[rev-vdW-DF2//r2SCAN+rVV10] H adsorbed on clean Ni(100), coverage 16.7 nm⁻², removal of one surface atom as Ni(g), 0.96 nm² surface cell (remark: not checked against measurements; an upper bound; its electronic state is in doubt): energy of removal at the most favourable site found, using surface ligands where any are needed = 5.49 eV
[HSE06//r2SCAN+rVV10] 1L-MoS2 after adsorption of 2.9 F/nm², removal of one surface atom as SF4(g), 1.40 nm² surface cell (remark: not checked against measurements; a rebuilt layer, which a real surface needn't reach; an upper bound): energy of removal at the most favourable site found, using surface ligands where any are needed = 7.17 eV
[r2SCAN+rVV10] Si(100)(2×1)-H (one H atop each dimer atom) with 3.4 I per nm² substituted for H, removal of one surface atom as SiI2(g), 1.18 nm² surface cell (remark: not checked against measurements; an upper bound): energy of removal at the most favourable site found, using surface ligands where any are needed = 6.37 eV
[HSE06//r2SCAN+rVV10] restructured amorphous SiO2 surface bearing free OH groups following uptake of 2.8 HCl per nm², removal of one surface atom as H2O(g), 1.45 nm² surface cell (remark: not checked against measurements; a rebuilt layer, which a real surface needn't reach; an upper bound; one patch of a glass that a learned potential made): energy of removal at the most favourable site found, using surface ligands where any are needed = 0.52 eV
[RPBE//r2SCAN+rVV10] initially bare Si0.5Ge0.5(100), with buckled dimers (p(2×2)), after adsorbing 16.3 F per nm², removal of one surface atom as SiF4(g), 1.23 nm² surface cell (remark: not checked against measurements; a rebuilt layer, which a real surface needn't reach; an upper bound; one random arrangement of the alloy): energy of removal at the most favourable site found, using surface ligands where any are needed = 0.26 eV
[HSE06//r2SCAN+rVV10] hydroxylated rutile SnO2(110), with 4.7 terminal OH and 4.7 bridging OH per nm², after replacing 7.0 OH per nm² by F, removal of one surface atom as SnF4(g), 1.29 nm² surface cell (remark: not checked against measurements; an upper bound; sensitive to the slab's thickness): energy of removal at the most favourable site found, using surface ligands where any are needed = 6.17 eV
[RPBE//r2SCAN+rVV10] initially bare W(110), after adsorbing 7.1 Cl per nm², removal of one surface atom as WCl5(g), 0.85 nm² cell (remark: not checked against measurements; an upper bound): energy of removal at the most favourable site found, using surface ligands where any are needed = 7.51 eV
[HSE06//r2SCAN+rVV10] initially bare wurtzite ZnO(10-10), after adsorbing 1.5 HCl per nm², removal of one surface atom as H2O(g), 1.34 nm² cell (remark: not checked against measurements; an upper bound): energy of removal at the most favourable site found, using surface ligands where any are needed = 2.07 eV
[rev-vdW-DF2//r2SCAN+rVV10] initially bare Mo(110), after adsorbing 7.2 Cl per nm², removal of one surface atom as MoCl4(g), 0.84 nm² cell (remark: not checked against measurements; an upper bound): energy of removal at the most favourable site found, using surface ligands where any are needed = 8.89 eV
[rev-vdW-DF2//r2SCAN+rVV10] restructured bare (001) surface of monoclinic HfO2 following uptake of 5.7 HBr per nm², removal of one surface atom as H2O(g), 1.05 nm² surface cell (remark: not checked against measurements; a rebuilt layer, which a real surface needn't reach; an upper bound): energy of removal at the most favourable site found, using surface ligands where any are needed = 1.00 eV
[RPBE//r2SCAN+rVV10] initially bare amorphous InGaZnO4, after replacing 3.4 O per nm² by 2 Br each, removal of one surface atom as InBr3(g), 1.16 nm² cell (remark: not checked against measurements; a rebuilt layer, which a real surface needn't reach; an upper bound; one patch of a glass that a learned potential made): energy of removal at the most favourable site found, using surface ligands where any are needed = 1.65 eV
[RPBE//r2SCAN+rVV10] initially bare amorphous Al2O3 surface at an adsorbed HF coverage of 14.4 nm⁻², removal of one surface atom as AlF3(g), 1.11 nm² surface cell (remark: not checked against measurements; a rebuilt layer, which a real surface needn't reach; an upper bound; one patch of a glass that a learned potential made; the slab may be too thin): energy of removal at the most favourable site found, using surface ligands where any are needed = 1.92 eV
[HSE06//r2SCAN+rVV10] originally adsorbate-free Ge(100) with buckled dimer rows in p(2×2) order, with 3.1 N nm⁻² added by adsorption, removal of one surface atom as Ge(g), 1.28 nm² surface cell (remark: not checked against measurements; a rebuilt layer, which a real surface needn't reach; an upper bound): energy of removal at the most favourable site found, using surface ligands where any are needed = 4.62 eV
[r2SCAN+rVV10] O adsorbed on clean Ru(0001), coverage 7.9 nm⁻², removal of one surface atom as RuO4(g), 0.76 nm² surface cell (remark: not checked against measurements; an upper bound): energy of removal at the most favourable site found, using surface ligands where any are needed = 10.18 eV
[HSE06//r2SCAN+rVV10] initially bare bixbyite In2O3(111), after replacing 1.7 O per nm² by 2 Cl each, removal of one surface atom as InCl3(g), 1.78 nm² cell (remark: not checked against measurements; an upper bound): energy of removal at the most favourable site found, using surface ligands where any are needed = 4.73 eV
[HSE06//r2SCAN+rVV10] InP(110) slab with 6.1 HCl per nm² adsorbed on its originally bare surface, removal of one surface atom as PCl3(g), 1.47 nm² surface cell (remark: not checked against measurements; a rebuilt layer, which a real surface needn't reach; an upper bound): energy of removal at the most favourable site found, using surface ligands where any are needed = 3.83 eV